(001) ScCu$_2$Si surface in Cmcm, 6.3 Å film by r2SCAN → mean nearest-neighbour (NN) spacing 2.414 angstrom, height difference between the highest and lowest nuclei in the film 5.441 angstrom, closest atom–atom distance 2.255 angstrom
FePt2Ni2 in R3m, (11-20) surface, 8.0 Å film by r2SCAN → mean nearest-neighbour (NN) spacing 2.492 angstrom, height difference between the highest and lowest nuclei in the film 6.690 angstrom, closest atom–atom distance 2.334 angstrom
Y5ScCu4 in P4/mmm, (110) surface, 4.8 Å film by r2SCAN → mean nearest-neighbour (NN) spacing 2.764 angstrom, height difference between the highest and lowest nuclei in the film 2.550 angstrom, closest atom–atom distance 2.729 angstrom
(11$\bar{2}$0) CoPd$_3$Ni$_3$ surface in R3m, 3.9 Å film by PBEsol → mean nearest-neighbour (NN) spacing 2.405 angstrom, height difference between the highest and lowest nuclei in the film 2.717 angstrom, closest atom–atom distance 2.155 angstrom
(110) LaCu$_2$F$_6$ surface in C2/m, 14.7 Å film by r2SCAN → mean nearest-neighbour (NN) spacing 2.028 angstrom, height difference between the highest and lowest nuclei in the film 13.67 angstrom, closest atom–atom distance 1.917 angstrom
(010) Ba$_2$CaIn$_2$Sb$_4$ surface in C2/m, 7.7 Å film by r2SCAN → mean nearest-neighbour (NN) spacing 3.030 angstrom, height difference between the highest and lowest nuclei in the film 5.822 angstrom, closest atom–atom distance 2.784 angstrom
(100) ScNiP surface in Pnma, 6.3 Å film by r2SCAN → mean nearest-neighbour (NN) spacing 2.323 angstrom, height difference between the highest and lowest nuclei in the film 5.697 angstrom, closest atom–atom distance 2.175 angstrom
Ga3Al2P5 in C2, (100) surface, 12.9 Å film by HSE06 → mean nearest-neighbour (NN) spacing 2.353 angstrom, height difference between the highest and lowest nuclei in the film 12.50 angstrom, closest atom–atom distance 2.275 angstrom
(010) NbVSb$_4$ surface in Cm, 7.2 Å film by r2SCAN → mean nearest-neighbour (NN) spacing 2.734 angstrom, height difference between the highest and lowest nuclei in the film 5.787 angstrom, closest atom–atom distance 2.621 angstrom
(110) ScSbSe surface in P4/nmm, 8.0 Å film by r2SCAN → mean nearest-neighbour (NN) spacing 2.738 angstrom, height difference between the highest and lowest nuclei in the film 5.751 angstrom, closest atom–atom distance 2.574 angstrom
(0001) Pd$_2$SnSe$_3$ surface in P$\bar{3}$m1, 15.0 Å film by r2SCAN → mean nearest-neighbour (NN) spacing 2.558 angstrom, height difference between the highest and lowest nuclei in the film 13.39 angstrom, closest atom–atom distance 2.501 angstrom
AuSnBi2 in Pmmn, (100) surface, 7.8 Å film by r2SCAN → mean nearest-neighbour (NN) spacing 2.839 angstrom, height difference between the highest and lowest nuclei in the film 7.427 angstrom, closest atom–atom distance 2.744 angstrom